Within PBEsol+U, ThGd (Pm-3m, no. 221) (remark: not the ground state) is found to have a density of electronic states g(E) within roughly 0.2 eV on either side of the Fermi level of 1.754 states/eV per atom, a Fermi-surface average of v_F of 3.468 10⁵ m/s, a spin polarization near the Fermi level of -7.43 % and a largest local spin magnetic moment μ_spin of 6.992 μB.
An atomically thin sheet of MnGaAlS4 (+3% uniaxial strain in its plane, at right angles to a shortest lattice vector) was studied in PBEsol, where its density of electronic states g(E) within roughly 0.2 eV on either side of the Fermi level equals 0.245 states/eV per atom, its spin polarization near the Fermi level equals 21.21 % and its largest local spin magnetic moment μ_spin equals 3.969 μB.
Within r2SCAN, SnReTe4 (P2/m, no. 10) is found to have a density of electronic states g(E) within roughly 0.2 eV on either side of the Fermi level of 0.411 states/eV per atom.
Within LDA, Hf2P (P-62m, no. 189) (-1.5% biaxial strain in the (0001) plane) is found to have a density of electronic states g(E) within roughly 0.2 eV on either side of the Fermi level of 0.559 states/eV per atom.
Fe2SeTe (P-6m2, no. 187) was studied in r2SCAN, where its density of electronic states g(E) within roughly 0.2 eV on either side of the Fermi level equals 0.812 states/eV per atom, its spin polarization near the Fermi level equals -43.15 % and its largest local spin magnetic moment μ_spin equals 2.419 μB.
NbWTe4 (P-6m2) (-3% biaxial strain in the (0001) plane, other dimensions held) was studied in LDA, where its density of electronic states g(E) within roughly 0.2 eV on either side of the Fermi level equals 0.667 states/eV per atom.
ZnTaN2 (P-6m2) was studied in PBE, where its density of electronic states g(E) within roughly 0.2 eV on either side of the Fermi level equals 0.455 states/eV per atom and its Fermi-surface average of v_F equals 3.396 10⁵ m/s.
MnCo6Pt (P4/mmm, no. 123) (+1.5% biaxial strain in the (100) plane, other dimensions held) was studied in r2SCAN (remark: doubtful: the average over energy may be far from the value at the Fermi level itself, and can even change the other way), where its density of electronic states g(E) within roughly 0.2 eV on either side of the Fermi level equals 0.823 states/eV per atom and its spin polarization near the Fermi level equals -64.86 %.
Within PBEsol, GaInB2As4 (P4/mmm, no. 123) (remark: doubtful) is found to have a density of electronic states g(E) within roughly 0.2 eV on either side of the Fermi level of 0.486 states/eV per atom.
Within PBE, Na2PbSnO4 (P-6m2, no. 187) (at 2.5 GPa) is found to have a density of electronic states g(E) within roughly 0.2 eV on either side of the Fermi level of 0.104 states/eV per atom.
PtCuAl3 (P3m1, no. 156) (-1% biaxial strain in the (0001) plane) was studied in PBE, where its density of electronic states g(E) within roughly 0.2 eV on either side of the Fermi level equals 0.211 states/eV per atom, its energy difference ΔE with respect to the unstrained lattice equals 2.554 meV atom⁻¹ and its half-trace of the in-plane stress tensor (compression negative) equals -2.556 GPa.
InNaO (P4/mmm, no. 123) was studied in PBE+rVV10L, where its density of electronic states g(E) within roughly 0.2 eV on either side of the Fermi level equals 0.224 states/eV per atom and its Fermi-surface average of v_F equals 5.458 10⁵ m/s.
Within RPBE, ScNbH2 (Pmmm, no. 47) (+1.6% uniaxial strain along [100]) is found to have a density of electronic states g(E) within roughly 0.2 eV on either side of the Fermi level of 0.470 states/eV per atom and a Fermi-surface average of v_F of 3.114 10⁵ m/s.
Within PBEsol, W3TaSi5 (Cm, no. 8) is found to have a density of electronic states g(E) within roughly 0.2 eV on either side of the Fermi level of 0.378 states/eV per atom.
Ag2CoAl (P3m1, no. 156) was studied in PBE, where its density of electronic states g(E) within roughly 0.2 eV on either side of the Fermi level equals 0.629 states/eV per atom, its Fermi-surface average of v_F equals 3.976 10⁵ m/s and its spin polarization near the Fermi level equals -37.31 %.
Ta3Nb3Zn4 (Amm2, no. 38) was studied in PBE, where its density of electronic states g(E) within roughly 0.2 eV on either side of the Fermi level equals 0.913 states/eV per atom.